Computed values

DFT (r2SCAN) gives Ga2O3 (space group C2) a mass per unit volume of 5.74 g/cm^3 and a cohesion energy of 4.82 eV per atom. Experimentally, Ga2O3 (α (corundum type), R-3c) has a density of 6.4762 g/cm³ (297 K, X-ray density). Experimentally, Ga2O3 (β, monoclinic, C2/m) has a cohesive energy of 4.9031 eV per atom (0 K).
DFT (r2SCAN) gives Hg$_{2}$SnSe$_{4}$ (space group #7) a smallest direct gap of the r2SCAN band structure underlying the model of 0.71 eV.
DFT (r2SCAN) gives Be(OH)F (space group #9) a ΔE$_{f}$ of -2.46 eV per atom.
DFT (PBEsol) gives LuNiCd$_{5}$ (space group #63) a PBEsol orientation-averaged coefficient of linear thermal expansion α at room temperature in the full quasiharmonic approximation of 22.6 10⁻⁶/K, a PBEsol percentage of the other modes' thermal expansion cancelled at room temperature by phonons that stiffen on expansion of 0.0 % and a PBEsol thermal expansion mismatch with 21 × 10⁻⁶/K (average linear coefficient at room temperature) of 1.5 10⁻⁶/K.